Calculations on SnCd₂Se₂Te (space group P3m1, trigonal) (at 1.5 GPa) with LDA yield a mean atomic volume of 24.1 Å³ per atom.